DFT results

Crystal & Symmetry & System & Method & Remark & Result \\
\hline
Y3AlN & Pm-3m & interstitial Cl & DFT-r2SCAN & - & binding energy of a single interstitial Cl atom 0.37 eV; excess volume of the cell with one added Cl atom over the pristine cell 16.2 Å3; Cl-induced change in net cell magnetic moment (one atom added) 0.00 μ_B \\
intermetallic TaNi$_6$Al & No. 194 & $\mathrm{Cl_{i}}$ center & DFT-r2SCAN & - & binding energy of a single interstitial Cl atom -5.15 eV; excess volume of the cell with one added Cl atom over the pristine cell 20.7 Å3; Cl-induced change in net cell magnetic moment (one atom added) 0.00 μ_B \\
zirconium titanium nitride ZrTiN$_2$ & No. 166 & $\mathrm{Cl_{i}}$ center & DFT-r2SCAN & with the framework broken & binding energy of a single interstitial Cl atom -7.50 eV \\
zirconium tantalum nitride Zr$_3$Ta$_3$N & No. 227 & $\mathrm{Cl_{i}}$ center & DFT-r2SCAN & with one N atom pushed out of its site, with the framework broken & binding energy of a single interstitial Cl atom 1.15 eV \\
Pd15InBi4 & P4/mmm & interstitial Cl & DFT-r2SCAN & - & binding energy of a single interstitial Cl atom -0.39 eV; excess volume of the cell with one added Cl atom over the pristine cell 34.4 Å3; Cl-induced change in net cell magnetic moment (one atom added) 0.00 μ_B \\
Ni2B & I4/mcm & interstitial Cl & DFT-r2SCAN & with the framework broken & binding energy of a single interstitial Cl atom -7.19 eV \\
vanadium sulfide VS & No. 194 & $\mathrm{Cl_{i}}$ center & DFT-r2SCAN & - & binding energy of a single interstitial Cl atom -3.79 eV; excess volume of the cell with one added Cl atom over the pristine cell 28.1 Å3; Cl-induced change in net cell magnetic moment (one atom added) 1 μ_B \\
intermetallic Fe$_3$Pd & No. 225 & $\mathrm{Cl_{i}}$ center & DFT-r2SCAN & - & binding energy of a single interstitial Cl atom -4.05 eV; excess volume of the cell with one added Cl atom over the pristine cell 25.2 Å3; Cl-induced change in net cell magnetic moment (one atom added) -0.88 μ_B \\
hafnium titanium carbide HfTi$_2$C$_3$ & No. 71 & $\mathrm{Cl_{i}}$ center & DFT-r2SCAN & with one C atom pushed out of its site, with the framework broken & binding energy of a single interstitial Cl atom -3.20 eV \\
Sc6CN2 & C2/m & interstitial Cl & DFT-r2SCAN & - & binding energy of a single interstitial Cl atom 3.03 eV; excess volume of the cell with one added Cl atom over the pristine cell 12.3 Å3; Cl-induced change in net cell magnetic moment (one atom added) 0.00 μ_B \\
Sr2Pt7Ga12 & P-6 & interstitial Cl & DFT-r2SCAN & with the framework broken & binding energy of a single interstitial Cl atom 0.07 eV \\
Mn4Si7 & P-4c2 & interstitial Cl & DFT-r2SCAN & with the framework broken & binding energy of a single interstitial Cl atom -5.89 eV \\
Lu$_2$Ge$_2$O$_7$ & No. 12 & $\mathrm{Cl_{i}}$ center & DFT-r2SCAN & - & binding energy of a single interstitial Cl atom -2.15 eV; excess volume of the cell with one added Cl atom over the pristine cell 5.9 Å3; Cl-induced change in net cell magnetic moment (one atom added) 1 μ_B \\
Mg$_2$TeSe & No. 160 & $\mathrm{Cl_{i}}$ center & r²SCAN+rVV10 & may include the filling of a band & binding energy of a single interstitial Cl atom 0.11 eV \\
intermetallic CoGa$_2$Al$_6$ & No. 189 & $\mathrm{Cl_{i}}$ center & DFT-r2SCAN & with the framework broken & binding energy of a single interstitial Cl atom -0.31 eV \\
HfSi$_2$O$_6$ & No. 15 & $\mathrm{Cl_{i}}$ center & DFT-r2SCAN & - & binding energy of a single interstitial Cl atom -2.26 eV; excess volume of the cell with one added Cl atom over the pristine cell 13.6 Å3; Cl-induced change in net cell magnetic moment (one atom added) 1 μ_B \\
barium hafnium oxide Ba$_2$Hf$_3$O$_8$ & No. 12 & $\mathrm{Cl_{i}}$ center & DFT-r2SCAN & - & binding energy of a single interstitial Cl atom -1.24 eV; excess volume of the cell with one added Cl atom over the pristine cell 14.6 Å3; Cl-induced change in net cell magnetic moment (one atom added) 1 μ_B \\
Zn4TeSe3 & R3m & interstitial Cl & r²SCAN+rVV10 & with the framework broken & binding energy of a single interstitial Cl atom -1.24 eV \\
strontium niobium oxide SrNb$_8$O$_{14}$ & No. 55 & $\mathrm{Cl_{i}}$ center & DFT-r2SCAN & may include the filling of a band & binding energy of a single interstitial Cl atom -2.45 eV \\
Fe5Co & Cmmm & interstitial Cl & DFT-r2SCAN & - & binding energy of a single interstitial Cl atom -4.37 eV; excess volume of the cell with one added Cl atom over the pristine cell 22.2 Å3; Cl-induced change in net cell magnetic moment (one atom added) 0.85 μ_B \\
tantalum telluride TaTe$_4$ & No. 130 & $\mathrm{Cl_{i}}$ center & r²SCAN+rVV10 & - & binding energy of a single interstitial Cl atom 0.64 eV; excess volume of the cell with one added Cl atom over the pristine cell 12.7 Å3; Cl-induced change in net cell magnetic moment (one atom added) 0.00 μ_B \\
niobium germanide Nb$_5$Ge & No. 65 & $\mathrm{Cl_{i}}$ center & DFT-r2SCAN & in a cell of 12 atoms & binding energy of a single interstitial Cl atom -1.58 eV; excess volume of the cell with one added Cl atom over the pristine cell 19.5 Å3 \\
intermetallic Ca$_3$Pt$_3$Ga & No. 63 & $\mathrm{Cl_{i}}$ center & DFT-r2SCAN & - & binding energy of a single interstitial Cl atom 1.50 eV; excess volume of the cell with one added Cl atom over the pristine cell 23.3 Å3; Cl-induced change in net cell magnetic moment (one atom added) 0.00 μ_B \\
indium aluminum nitride In$_2$AlN$_3$ & No. 36 & $\mathrm{Cl_{i}}$ center & DFT-r2SCAN & with the framework broken & binding energy of a single interstitial Cl atom -4.33 eV \\